## RbBiCdTe3 in Cmcm
r2SCAN+rVV10 results
bulk modulus: 22 GPa

## chalcopyrite lithium indium diselenide
r2SCAN+rVV10 results
shear modulus: 15 GPa
E: 39 GPa

## ordered Mg0.5Zn0.5S in P-4m2
HSE06 results
calculated Eg^dir: 3.76 eV
mass per unit volume: 2.99 g/cm³
signed distance to the hull of all other phases (positive above): 22 meV atom⁻¹

## TbSnGe in Cmcm, (010)-oriented surface
r²SCAN results
surface energy per unit area: 0.77 J/m2

## La2ZrSe5 in Pnma, (001)-oriented surface
the study of adsorption in HSE06 (starting from r2SCAN+rVV10's structures) results
CO adsorption energy (HSE06): -0.45 eV

## DyHfF7 in P2_1
r²SCAN results
cell volume per atom: 15.3 Å3/atom

## GdNi2Sn in P6_3/mmc
r²SCAN results
magnetization M: 1.81 μB/atom

## CaCoOS in P6_3mc, (11-21)-oriented surface
r2SCAN+rVV10 results
remark: may be polar
surface energy per unit area: 1.19 J/m2